{"formula": "EuCo5 intermetallic", "sg": "P6/mmm", "case": "(10-10) facet", "xc": "RPBE", "RPBE ΔE_ads(*N) [eV]": -0.69}
{"formula": "CsRh10Al8Te2 (cesium rhodium aluminum telluride)", "sg": "I4/mmm", "xc": "r²SCAN", "E_form [eV/atom]": -1.03}
{"formula": "GdO (gadolinium oxide)", "sg": "P3m1", "xc": "r2SCAN+rVV10", "bulk elastic modulus [GPa]": 98}
{"formula": "SnO(SO4)", "sg": "P-1", "case": "(101) surface", "xc": "r²SCAN", "surface energy [J m⁻²]": 0.41}
{"formula": "Ca5Pd24Ag3", "sg": "Cmm2", "xc": "r²SCAN", "ΔE vs. competing phases [meV atom⁻¹]": 50, "DOS(E_F) [per eV per atom]": 0.95}
{"formula": "Li3CuGa4S8", "sg": "P-4", "xc": "r²SCAN", "shear modulus of elasticity [GPa]": 28, "Young's modulus E [GPa]": 72}
{"formula": "Cu2CdSnTe2Se2", "sg": "Fmm2", "case": "point defect H_i", "xc": "a hydrogen-like model (on r2SCAN+rVV10's band mass)", "remark": "a hydrogen-like estimate", "deepest defect level measured from the nearest band edge [eV]": 0.01, "defect donor level below the conduction band edge [eV]": 0.01}
{"formula": "Cu6AuO8 (copper gold oxide)", "sg": "Immm", "xc": "r²SCAN", "net magnetic moment μ [μ_B/atom]": 0.07}
{"formula": "Pd5AlTe (palladium aluminum telluride)", "sg": "P4/mmm", "case": "(001) facet", "xc": "r²SCAN", "remark": "on (001), with the saddle 0.17 eV below the gas", "activation barrier E_a for dissociative adsorption of H2S(g) calculated with the r2SCAN functional [eV]": 0.00}
{"formula": "NbTe2", "sg": "R3m", "xc": "r2SCAN+D4", "barrier height for layer gliding [meV/Å²]": 1.64, "sliding energy barrier (higher value if there are two interlayer gaps) [meV/Å²]": 1.64}
{"formula": "GaSi3C3N", "sg": "Amm2", "case": "(124) facet", "xc": "r²SCAN", "surface energy [J m⁻²]": 2.82}
{"formula": "SrIn2Se4 (strontium indium selenide)", "sg": "Pnma", "xc": "r2SCAN+rVV10", "bulk elastic modulus [GPa]": 62}
{"formula": "Hf2BBi", "sg": "P63/mmc", "xc": "r2SCAN+rVV10", "average volume per atom [Å^3/atom]": 19.0}
{"formula": "SrCa3O4 (strontium calcium oxide)", "sg": "Cmmm", "xc": "r²SCAN", "calculated band gap [eV]": 3.98}
{"formula": "BaAg2SiSe4", "sg": "Ama2", "experiment": "BaAg2SiSe4 (tetragonal, I-42m): density 5.631 g/cm³ (calculated from X-ray cell)", "xc": "r2SCAN+rVV10", "density ρ [g/cc]": 5.43, "ΔE vs. competing phases [meV atom⁻¹]": 19, "cohesive energy E_c [eV/atom]": 3.92}
{"formula": "Sr2CaNiCu2 intermetallic", "sg": "Cmcm", "case": "(041) facet, no spin", "xc": "r²SCAN", "E_vac − E_F [eV]": 2.54}